tetragonal Fe2MnPd3 in P4/mmm, No. 123 | PET-OMat-S (machine-learned potential) (remark: not the ground state; without LO-TO splitting) | highest zone-center phonon frequency: 232 cm-1